monoclinic Ga6Se5S (space group Cm, no. 8), 2D slab, 1 layer / LDA (remark: doubtful) / EA: 4.15 eV
double perovskite Sr2YSbO6, (010) face, 5.9 Å film / r²SCAN+SOC / EA: 2.18 eV
rhombohedral Ga3B2NP4 (space group R3m, no. 160), (11-20) face, 5.2 Å film / r²SCAN / EA: 5.33 eV
rhombohedral Ca2AsI (space group R-3m, no. 166), (11-20) face, 4.3 Å film / GGA-PBEsol / EA: 2.47 eV
RbSnCl3 (space group P21/m), (100) surface, 10.9 Å film / OFR2 / EA: 2.59 eV
trigonal Na2CdSTe (space group P3m1, no. 156), (11-20) face, 11.4 Å film / LDA / EA: 3.40 eV
alpha-lithium oxide, (110) face, 14.6 Å film / PBEsol+D3(BJ) / EA: 1.36 eV
orthorhombic GaSeF (space group Pnnm, no. 58), 2D slab, 1 layer / rev-vdW-DF2 / EA: 4.81 eV
monoclinic germanium ditelluride (space group C2/c, no. 15), (001) face, 20.1 Å film / AM05 / EA: 4.86 eV
triclinic Sn3Se2S4 (space group P-1, no. 2), 2D slab, 1 layer / SCAN / EA: 5.18 eV
BaMgF4 (space group Cmc21), (010) surface, 14.6 Å film / BEEF-vdW / EA: 1.80 eV
orthorhombic Cd4ZnSe2Te3 (space group Imm2, no. 44), (010) face, 6.6 Å film / GGA-PBEsol / EA: 3.97 eV
cobalt(III) chloride, neutral vacancy on the chlorine sublattice (V_Cl) in a sheet, 32-atom cell / HSE (remark: doubtful) / EA: 6.02 eV
monoclinic CuInSTe (space group Cc, no. 9), (010) face, 8.2 Å film / r²SCAN / EA: 3.98 eV
trigonal SrAlSiH (space group P3m1, no. 156), (11-20) face, 12.6 Å film / HLE17 / EA: 3.71 eV
rhombohedral BiSbSeTe2 (space group R-3m, no. 166), 2D slab, 2 layers / MS0 / EA: 4.59 eV